1. LaBiMnO6 (11-24) surface (space group P-31c): DFT-r2SCAN E_surf 1.07 J m-2
2. Na4Ag4GaAl7O16 (space group P1), (01-1) surface: DFT-r2SCAN (remark: may be polar) E_surf 1.33 J m-2
3. Sr2ErNbO6 (111) surface (space group C2/m): DFT-r2SCAN E_surf 1.18 J m-2
4. CaBi4Si3O13 (10-11) surface (space group P63): DFT-r2SCAN (remark: may be polar) E_surf 0.94 J m-2